Calculated properties

r²SCAN+rVV10 fit to orders predicts that GaCrSe3 [R3m] has a magnon bandwidth by the fit to orders of 88 meV and a Curie-Weiss temperature by the fit to orders of 345 K.

r²SCAN+rVV10 predicts that HoBi2O4Br [P4/mmm] (remark: 4f levels left out) has a theoretical band gap of 1.72 eV.

HSE06 hybrid DFT gives tetragonal SrAgSF [P4/nmm, #129] a net moment of 0.00 μB/atom.

r²SCAN+rVV10 predicts that cubic Ba2MgF6 [Fm-3m, #225] has a density of 5.27 g/cm³, an energy above competing phases of 57 meV/atom and a cohesive energy of 5.35 eV/atom.

r²SCAN+rVV10 gives orthorhombic CsBaBr3 [Pnma, #62] a volume of 39.2 Å³/atom.

r2SCAN meta-GGA gives Li4PtO4 [C2/m] a net moment of 0.00 μB/atom.

r2SCAN meta-GGA gives YCdGa [P63mc] a net moment of 0.00 μB/atom.

r²SCAN+rVV10 predicts that monoclinic PtPoO4 [P2/c, #13] has a volume of 12.6 Å³/atom.

HSE06 hybrid DFT gives RbCu2Cl3 [Cmc21] a net moment of 0.00 μB/atom.

HSE06 hybrid DFT gives tetragonal Tl2FeVS4 [P4_222, #93] a largest atomic moment of 3.45 μB, a magnetisation of 0.00 T and a lead of parallel spins over the best other order of -2 meV per magnetic atom.

r2SCAN meta-GGA predicts that Li4OsO5 [P-1] has a net moment of 0.00 μB/atom.

DFT (PBE) predicts that hexagonal VMoN2 [P-6m2, #187] has a bulk modulus of 339 GPa.

r²SCAN+rVV10 predicts that UOF2 [P63/mmc] has a net moment of 0.00 μB/atom.

DFT (PBEsol) gives Eu2O3 [C2/m] an energy to lift an f electron into the empty bands, in the Hubbard-I limit of 7.6 eV.

r²SCAN+U+rVV10 gives monoclinic Cs2CoMoCl6 [P2/c, #13] an energy of formation of -1.59 eV/atom.

r²SCAN+rVV10 predicts that orthorhombic Mg2HfO4 [Imma, #74] has a theoretical band gap of 4.84 eV.

r²SCAN+U predicts that monoclinic MnBO3 [C2/c, #15] has a volume of 9.2 Å³/atom.

r2SCAN meta-GGA predicts that cubic Mn4Ni5As4 [P-43m, #215] has an energy of formation of -0.33 eV/atom.

DFT (PBEsol) predicts that CaCd2P2 [P-3m1] has a net moment of 0.00 μB/atom.

DFT (PBE) gives Sc4Be5Si3 [Pmm2] an energy of formation of -0.46 eV/atom.

r²SCAN+rVV10 predicts that orthorhombic K2Ag2GeS4 [Fddd, #70] has a net moment of 0.00 μB/atom.

PBEsol+DMFT at 600 K predicts that double perovskite Tb2NiMnO6 (remark: 4f levels left out) has a magnetic ions' share of the states at the poorer edge of that gap of 42 %.

DFT (PBE) gives rhombohedral RbZn4As3 [R-3m, #166] a density of 5.08 g/cm³, an energy above competing phases of 17 meV/atom, a cohesive energy of 2.04 eV/atom and a states at Fermi level of 0.02 per eV per atom.

r2SCAN meta-GGA gives triclinic CaSiB2O6 [P1, #1] a volume of 9.9 Å³/atom.

r2SCAN meta-GGA gives tetragonal MnRhPtZn [P4mm, #99] (remark: the magnetic order is undecided) a net moment of 0.00 μB/atom.

DFT (PBE) predicts that tetragonal BaBe2P2 [I4/mmm, #139] has a volume of 18.0 Å³/atom.

r²SCAN+U predicts that tetragonal CuFeSiO4 [I-4, #82] has a volume of 12.3 Å³/atom.

r2SCAN meta-GGA gives tetragonal Pb3MnS4 [P4/nmm, #129] a volume of 26.7 Å³/atom.

r2SCAN meta-GGA predicts that K2Cr4O13 [C2] has a net moment of 0.00 μB/atom.

r2SCAN meta-GGA gives cubic RaF2 [Fm-3m, #225] an energy of formation of -4.07 eV/atom.

r2SCAN meta-GGA predicts that orthorhombic KFe2F6 [Cmmm, #65] has a lead of parallel spins over the best other order of -90 meV per magnetic atom.

r2SCAN meta-GGA gives ThPtGa [P-62m] a density of 12.94 g/cm³, an energy above competing phases of -42 meV/atom, a cohesive energy of 5.96 eV/atom and a states at Fermi level of 0.35 per eV per atom.